Simulation summary

- amorphous indium-zinc oxide (1:3 In:Zn), Zn atom (bonded to 4 O; 3.86 Å from the defect) at interstitial H (charge -1; as a hydroxyl; nearest metals In at 2.3 Å, Zn at 2.4 Å, Zn at 2.6 Å, In at 2.7 Å and Zn at 2.7 Å): HSE06 on r2SCAN geometries (remark: such values missed their lab check; a learned potential made the glass; it may ionize in a larger cell; metals trap two of the electrons, and in HSE06 such forms are almost never as stable as charge +1) ⁶⁷Zn quadrupolar coupling constant C_Q 10.8 MHz
- amorphous InGaZnO4, Ga atom (bonded to 5 O; 2.67 Å from the defect) at interstitial H (charge -1; as a hydroxyl; nearest metals Zn at 2.3 Å, Ga at 2.3 Å, In at 2.6 Å, Ga at 2.7 Å and Ga at 3.2 Å): r2SCAN (remark: such values missed their lab check; a learned potential made the glass; it may ionize in a larger cell; metals trap two of the electrons, and in HSE06 such forms are almost never as stable as charge +1; includes a lasting rearrangement of the glass) gallium-71 quadrupolar coupling C_Q 21.9 MHz, electric field gradient asymmetry parameter 0.26
- aqueous-phase hydrolysis of the Si-O linkage by water in the Si(OH)F2-OSiH3 cluster representing SiO2, neat H₂O, associative path, 3 added explicit H₂O: DLPNO-CCSD(T)/CBS//B3LYP-D4 plus ωB97M-V/SMD solvation (remark: this method missed its lab check) effective activation Gibbs energy at 25 °C (maximum rise above the lowest preceding minimum, reactants included) 50.2 kJ/mol, log10 of the Eyring rate constant per bond (s⁻¹) in pure water at 25 °C 4.0
- bulk InP (F-43m) in which S substitutes for 6.25% of the P (N_S = 1.2×10²¹ cm⁻³), non-SOC calculation, ordered array of charge-neutral dopants, undoped r2SCAN+rVV10 cell parameters: r2SCAN (remark: the same calculation in HSE06 missed its lab check; the sampled k-points may miss some valleys) optical band gap widening (undoped host, same electron concentration, jellium background) 1.107 eV, m*_e,opt of the undoped host at matched carrier density with jellium compensation 0.300 m₀, bare free-carrier plasmon energy of the impurity-free host with the same number of added electrons in jellium 2.37 eV
- Si(001)–SiO2 interface model 2, Si atom (bonded to 1 H at 1.71 Å and 4 Si at 2.33 to 2.51 Å; bonded to the added H; 8.1 Å into the Si from the interface) at interstitial H (charge -1; 9.1 Å into the Si from the interface) in a stack: HSE06 ΔSCF (remark: atoms' shifts narrowly missed their lab check; one small model of the interface; the frozen core made Si's shifts 12% too large in test molecules) silicon 2p core-electron binding energy relative to its average inside the Si with the defect absent -0.48 eV
- L12 Al3Sc, Sc-site Mn (MnSc): r2SCAN (remark: not checked against measurements) diagonal component of the isotropic elastic dipole tensor, P_11 = P_22 = P_33 (positive for lattice expansion) -3.8 eV
- clean (001) face of TiSi2 in the C54 structure, O atom (bonded to Si and Ti of the surface) of adsorbed atomic O, adsorbed at an areal density of 0.64/nm²: RPBE ΔSCF on r2SCAN+rVV10 geometries (remark: its lab check passed, but had no case like this; the thin slab distorts; the surface is metastable, as it has a lower form) binding energy E_b of the oxygen 1s level with respect to the Fermi energy after calibration to one experimental line 529.88 eV
- dried amorphous SiO2, with strained, exposed Si and 1.4 free OH per nm², O atom (in C5HF6O2; bonded to C) of reacted hexafluoroacetylacetone (enol) (split into C5HF6O2 (on Si) and H (on O)), coverage 0.69 per nm²: PBEsol ΔSCF on r2SCAN+rVV10 geometries (remark: its lab check passed, but had no case like this; one small patch, and a learned potential made the glass; the surface is metastable, as it has a lower form; other products may be lower) O 1s core ionization energy (relative to the vacuum level of the surface with no adsorbate, calibrated using one experimental peak) 537.84 eV, oxygen 1s core-electron binding energy shift (ΔCEBE) from the same level in the substrate -0.34 eV
- amorphous InGaZnO_x (In/Ga/Zn molar ratio 10/1/1), O atom (bonded to 4 In; to 3 In without the defect; 2.57 Å from the defect) at interstitial H (charge -1; as H on metal; nearest metals In at 1.9 Å, In at 2.3 Å, In at 2.9 Å, Ga at 3.1 Å and Ga at 3.4 Å): LAK on r2SCAN geometries (remark: such values missed their lab check; a learned potential made the glass; usually not the lowest form at this charge; the sign means little, as η is near 1) ¹⁷O C_Q 1.22 MHz
- bare Cu(111), N atom (bonded to N and C, and to Cu of the surface) of intact adsorbed benzotriazole, coverage 1.14 per nm²: RPBE ΔSCF on r2SCAN+rVV10 geometries (remark: not checked against measurements) core-level N 1s binding-energy shift (relative to N bonded to N and C in gaseous benzotriazole, after adding the adsorbate-free surface's work function) -1.06 eV
- aqueous [Sn(HO2)3(OH)3]²⁻, octahedral, singlet, ligand bound by 3 O, protonated at O ×3; ligand, in any protonation state: peroxide: ωB97M-V/SMD//B3LYP-D4 with no outer waters highest occupied molecular orbital (HOMO) energy -9.000 eV, LUMO level (possibly a diffuse orbital) 0.669 eV, continuum solvation energy -834.7 kJ/mol, dipole moment about the center of mass 4.99 D
- wurtzite GaN [P63mc], B on Ga's site, neutral, 1e20 defects/cm³, 300 K, relaxation-time approximation: HSE06 (partly with r2SCAN force constants) + T-matrix and Boltzmann transport (remark: the same calculation in r2SCAN missed its lab check; from a small supercell, whose images affect the defect strongly) cut-off frequency below which phonon modes account for 50% of the lattice heat conduction 2.4 THz, phonon MFP Λ at κ_cum/κ_L = 50% 710 nm
- gaseous Mo(C6H6)(CO)⁺, doublet, cation of: (benzene)(carbonyl)molybdenum: ωB97X-D3(BJ) center-to-ligand d_min(Mo–C) 2.057 Å, max. central atom-ligand distance d(Mo-C) 2.304 Å, C-Mo-C6H6 angle 125 degrees
- gas-phase electron-impact dissociative ionization WO2(NH2) + e⁻ → NH2⁺ + WO2 + 2e⁻: PBE0-D3(BJ)//ωB97X-D3(BJ) (remark: not checked against measurements) thermodynamic energy threshold E_thr at 0 K 15.75 eV
- gas-phase reaction SeHEt → SeH + Et: PBE0-D3(BJ) r(Se-C), leaving ligand, reactant geometry 1.957 Å, summed Wiberg-Mayer bond order to the departing ligand 1.00, relaxed force constant of the breaking bond 242 N/m, total Bader charge of the departing ligand in the reactant complex -0.03 e, ΔE_elec for dissociation into unrelaxed fragments 310 kJ/mol
- rupture of the Si–N bond of Si(OH)3-NH2 (a molecular model of silicon nitride) by a water molecule aided by the H2PO4⁻ anion under aqueous conditions, extra explicit waters: 3, etchant: 1 M, mechanism: associative: LC-ωPBE-D3(BJ)/SMD//B3LYP-D4 (remark: this method missed its lab check; the change with temperature is unreliable; ωB97M-V's Si-N barriers are far below those from measured etch rates) log10 of the reaction rate per bond in 1/s from the Eyring equation at 80 °C with 1 M etchant 8.6, log10 of the reaction rate per bond in 1/s from the Eyring equation at 160 °C with 1 M etchant 7.6